{"compound": "Ca2NiPd2", "space_group": "Immm", "method": "DFT (r2SCAN)", "bulk resistivity times mean free path along the axis where the product is largest [×10⁻¹⁶ Ω m²]": 33.2}